Calculated properties

InSbSeTe2, sheet
functional: HSE
remark: doubtful
ionization potential: 5.77 eV

Cd2ZnTe3 in P3m1, (11-20) slab, 9.0 Å thick
functional: PBE+D3(BJ)
electron affinity: 3.63 eV

TiSiN2O in Cc, neutral vacant nitrogen site (Vac_N) (next to 2 Si and 1 Ti), simulation box of 30 atoms
functional: GGA-PBE
mean outward shift of the defect site's first shell of neighbours: -0.111 Å
largest shift of a host atom: 0.182 Å

Sr3CrN3 in P63/m
functional: SevenNet-0 (machine-learned potential)
formation energy: -0.90 eV per atom

InAlPAs in P3m1, (11-20) slab, 8.1 Å thick
functional: GGA-PBEsol
ionization potential: 5.36 eV

AlCu in R-3m
functional: GGA-PBE
lattice constant a: 2.786 Å
lattice constant c: 12.34 Å

CaHfPt2 in Amm2
functional: PET-OMAD-S (machine-learned potential)
volume: 19.5 Å³ per atom

YSc4N5 in I4/mmm, neutral vacant yttrium site (Vac_Y), 50 atoms per supercell, pure elements as reference
functional: MACE-MPA-0 (machine-learned potential)
formation energy: 7.10 eV

Cu2GaAlO4 in C2/m, neutral Cu vacancy, under +2.4% of biaxial strain in the (10-10) plane, 32-atom cell
functional: LDA+U
remark: doubtful: the moment doesn't fit the electron count, so bands are partly filled on this k-mesh
net spin moment of the cell: 0.568 μB
largest spin moment on one atom: 0.118 μB

NbMoSe4 in Cm
functional: PBE+D3(BJ)
lattice constant a: 12.49 Å
lattice constant b: 3.358 Å
lattice constant c: 5.822 Å
density: 6.949 g/cm³
mean distance to the nearest neighbour: 2.546 Å
β of the conventional cell: 98.94 °

NaNbCl6 in P21/c, sheet, 2 layers
functional: GGA-PBE
theoretical smallest direct gap: 2.226 eV

ordered CaTe0.5Se0.5 in P4/mmm
functional: PET-MAD-S 1.6 (machine-learned potential)
bulk modulus: 44 GPa

Pb3ZrTi2O9 in P4mm, neutral zirconium interstitial (Zr_i), simulation box of 30 atoms
functional: LDA
largest shift of a host atom: 1.001 Å

GeS in R3m, neutral Ge-on-S antisite, 32-atom cell
functional: GGA-PBEsol
mean outward shift of the defect site's first shell of neighbours: -0.045 Å
largest shift of a host atom: 0.093 Å

ordered Ga0.5Al0.5N in R-3m, neutral nitrogen interstitial (N_i), simulation box of 32 atoms
functional: GGA-PBE
net spin moment of the cell: 0.990 μB
largest spin moment on one atom: 0.245 μB

Ge3C in P-4m2
functional: LDA
volume: 16.1 Å³ per atom

Rb4F2BrCl in P4/m
functional: r²SCAN
mean electronic relative permittivity: 2.320

Cd12S10TeSe in P1
functional: LDA
remark: doubtful: it includes the strain energy of another functional's geometry
formation energy: -0.61 eV per atom

K2Li8TaNbO10 in P1
functional: GGA-PBEsol
remark: doubtful
hole mass (harmonic mean over directions): 2.485 m_e

Cd2SeTe in P3m1, (11-20) surface, 6.7 Å film
functional: GGA-PBE
theoretical smallest direct gap: 1.813 eV

IrCoSi2 in P21
functional: SevenNet-0 (machine-learned potential)
formation energy: -0.60 eV per atom

VW3Si8 in Immm, (010) slab, 7.9 Å thick
functional: GGA-PBE
mean distance to the nearest neighbour: 2.533 Å
distance between the film's outermost nuclei: 6.462 Å
shortest distance between two atoms: 2.478 Å

calcium diazenide in I4/mmm, boron on the nitrogen site (B_N), sublattice concentration 1/16
functional: GGA-PBE
substitution energy: -0.11 eV

AgAl in R-3m, (11-20) slab, 5.9 Å thick
functional: PET-OMat-S (machine-learned potential)
surface energy: 0.80 J/m²

CoNiGe2Si2 in R3m, Pd substituting for Co, 1 in 4
functional: GGA-PBEsol
remark: doubtful
substitution energy: 0.69 eV

BaPbZr2O6 in Pmm2
functional: GGA-PBE
theoretical widest gap near the Fermi level: 3.420 eV
theoretical gap between filled and empty levels: 3.420 eV

NaCl-type lithium bromide, (001) slab, 16.2 Å thick
functional: LDA
electron affinity: 1.77 eV

2H-aluminum nitride, sulfur on the nitrogen site (S_N), sublattice concentration 1/18
functional: rSCAN
remark: doubtful: it includes the strain energy of another functional's geometry
substitution energy: 5.16 eV

ordered In0.5Ga0.5Se in R3m, neutral vacant selenium site (Vac_Se) (next to 3 In), 28-atom supercell, -1.6% in-plane biaxial strain, (0001)-oriented in the ordered crystal's frame, pure-element reservoirs
functional: rev-vdW-DF2
remark: doubtful: it includes the strain energy of another functional's geometry
formation energy: 1.29 eV

BiSbN2F2 in C2/c
functional: PBE+D3(BJ)
lattice constant a: 7.164 Å
lattice constant b: 11.76 Å
lattice constant c: 5.493 Å
density: 7.351 g/cm³
mean distance to the nearest neighbour: 2.102 Å
β of the conventional cell: 129.2 °

MgZn2Te3 in P3m1, neutral vacant zinc site (Vac_Zn) (site 1 of 2), simulation box of 24 atoms
functional: GGA-PBEsol
theoretical widest gap near the Fermi level: 1.288 eV
theoretical gap between filled and empty levels: 0.000 eV

Ge2SiN4 in I-42d, oxygen on the nitrogen site (O_N), sublattice concentration 1/16
functional: GGA-PBE
lattice constant a: 6.871 Å
lattice constant c: 6.616 Å
mean distance from the doped site to its 3 nearest neighbours: 1.961 Å
change in volume per atom: 1.807 %